Task: estimate the r2SCAN meta-GGA result for BaSrAg<sub>5</sub>Al<sub>5</sub> [Amm2, No. 38].
Answer: mean Bader basin volume (Ba) 28.2 Å³, mean Bader basin volume (Sr) 21.4 Å³, mean Bader basin volume (Ag) 27.7 Å³ and mean Bader basin volume (Al) 14.5 Å³

Q: What does r2SCAN meta-GGA give for Cr<sub>2</sub>MnZn [P4mm, No. 99]?
A: The mean Bader basin volume (Cr) is 13.6 Å³, the mean Bader basin volume (Mn) is 13.7 Å³ and the mean Bader basin volume (Zn) is 15.4 Å³.

Task: estimate the r2SCAN meta-GGA result for ZrNiGa<sub>5</sub> [P4/mmm, No. 123].
Answer: mean Bader basin volume (Zr) 14.6 Å³, mean Bader basin volume (Ni) 13.5 Å³ and mean Bader basin volume (Ga) 16.9 Å³

Q: What does r2SCAN meta-GGA give for ScWCr [Imma, No. 74]?
A: The mean Bader basin volume (Sc) is 11.4 Å³, the mean Bader basin volume (W) is 24.6 Å³ and the mean Bader basin volume (Cr) is 16.2 Å³.

Q: What does r2SCAN meta-GGA give for Mg5Ag6Al [Immm]?
A: The mean Bader basin volume (Mg) is 6.2 Å³, the mean Bader basin volume (Ag) is 28.0 Å³ and the mean Bader basin volume (Al) is 12.5 Å³.

Task: estimate the r2SCAN+rVV10 result for Tl5YTe4 [C2/m].
Answer: mean Bader basin volume (Tl) 31.7 Å³, mean Bader basin volume (Y) 16.9 Å³ and mean Bader basin volume (Te) 42.2 Å³

Task: estimate the r2SCAN meta-GGA result for Sr<sub>3</sub>Pd<sub>20</sub>Si<sub>6</sub> [Fm-3m, No. 225].
Answer: mean Bader basin volume (Sr) 16.0 Å³, mean Bader basin volume (Pd) 18.1 Å³ and mean Bader basin volume (Si) 10.3 Å³

Task: estimate the r2SCAN+U result for Ba<sub>2</sub>CoF<sub>6</sub> [C2/m, No. 12].
Answer: mean Bader basin volume (Ba) 23.3 Å³, mean Bader basin volume (Co) 8.4 Å³ and mean Bader basin volume (F) 14.2 Å³

Task: estimate the r2SCAN+rVV10 result for Fr<sub>4</sub>InSbCl<sub>12</sub> [P4/mmm, No. 123].
Answer: mean Bader basin volume (Fr) 39.9 Å³, mean Bader basin volume (In) 13.5 Å³, mean Bader basin volume (Sb) 12.2 Å³ and mean Bader basin volume (Cl) 31.6 Å³

Q: What does r2SCAN meta-GGA give for Ba<sub>2</sub>MgCuZn<sub>2</sub> [Ibam, No. 72]?
A: The mean Bader basin volume (Ba) is 34.8 Å³, the mean Bader basin volume (Mg) is 12.0 Å³, the mean Bader basin volume (Cu) is 19.5 Å³ and the mean Bader basin volume (Zn) is 35.9 Å³.

Q: What does r2SCAN+rVV10 give for AgMgSn2Te4 [P2/m]?
A: The mean Bader basin volume (Ag) is 20.8 Å³, the mean Bader basin volume (Mg) is 7.0 Å³, the mean Bader basin volume (Sn) is 24.0 Å³ and the mean Bader basin volume (Te) is 37.2 Å³.

Q: What does r2SCAN meta-GGA give for Nb5Pd [Cmmm]?
A: The mean Bader basin volume (Nb) is 16.9 Å³ and the mean Bader basin volume (Pd) is 20.0 Å³.

Q: What does r2SCAN+rVV10 give for Tl3PmY2S6 [C2/m]?
A: The mean Bader basin volume (Tl) is 29.6 Å³, the mean Bader basin volume (Pm) is 18.3 Å³, the mean Bader basin volume (Y) is 14.5 Å³ and the mean Bader basin volume (S) is 29.8 Å³.

Q: What does r2SCAN+rVV10 give for BeZrTe [Cmmm, No. 65]?
A: The mean Bader basin volume (Be) is 6.7 Å³, the mean Bader basin volume (Zr) is 15.8 Å³ and the mean Bader basin volume (Te) is 40.7 Å³.

Q: What does r2SCAN+rVV10 give for HoSCl [Pmmn, No. 59]?
A: The mean Bader basin volume (Ho) is 15.0 Å³, the mean Bader basin volume (S) is 30.3 Å³ and the mean Bader basin volume (Cl) is 32.4 Å³.

Q: What does r2SCAN meta-GGA give for Hf<sub>2</sub>CuAl [Amm2, No. 38]?
A: The mean Bader basin volume (Hf) is 17.1 Å³, the mean Bader basin volume (Cu) is 20.6 Å³ and the mean Bader basin volume (Al) is 17.0 Å³.

Q: What does r2SCAN meta-GGA give for Ca<sub>5</sub>Au<sub>2</sub>Sn [I4/mcm, No. 140]?
A: The mean Bader basin volume (Ca) is 16.8 Å³, the mean Bader basin volume (Au) is 42.5 Å³ and the mean Bader basin volume (Sn) is 64.1 Å³.

Task: estimate the r2SCAN meta-GGA result for HfSi2 [Fddd].
Answer: mean Bader basin volume (Hf) 13.5 Å³ and mean Bader basin volume (Si) 17.2 Å³

Task: estimate the r2SCAN+rVV10 result for La4CSb2 [I4/mmm].
Answer: mean Bader basin volume (La) 25.1 Å³, mean Bader basin volume (C) 16.7 Å³ and mean Bader basin volume (Sb) 48.7 Å³

Q: What does r2SCAN meta-GGA give for Na2Cu2SnS4 [C2/m]?
A: The mean Bader basin volume (Na) is 9.8 Å³, the mean Bader basin volume (Cu) is 12.8 Å³, the mean Bader basin volume (Sn) is 15.1 Å³ and the mean Bader basin volume (S) is 28.2 Å³.

Task: estimate the r2SCAN meta-GGA result for HfPtZn2 [Cmcm].
Answer: mean Bader basin volume (Hf) 14.7 Å³, mean Bader basin volume (Pt) 22.9 Å³ and mean Bader basin volume (Zn) 13.9 Å³

Q: What does r2SCAN meta-GGA give for ordered Rb<sub>0.75</sub>Na<sub>0.25</sub>Si [P2<sub>1</sub>/c, No. 14]?
A: The mean Bader basin volume (Rb) is 31.5 Å³, the mean Bader basin volume (Na) is 12.0 Å³ and the mean Bader basin volume (Si) is 38.5 Å³.

Task: estimate the r2SCAN meta-GGA result for SrTm<sub>2</sub>O<sub>4</sub> [Pnma, No. 62].
Answer: mean Bader basin volume (Sr) 16.0 Å³, mean Bader basin volume (Tm) 12.2 Å³ and mean Bader basin volume (O) 14.3 Å³

Task: estimate the r2SCAN meta-GGA result for ordered Ta<sub>0.2</sub>Nb<sub>0.8</sub>Ir [P4/mmm, No. 123].
Answer: mean Bader basin volume (Ta) 12.6 Å³, mean Bader basin volume (Nb) 12.7 Å³ and mean Bader basin volume (Ir) 19.0 Å³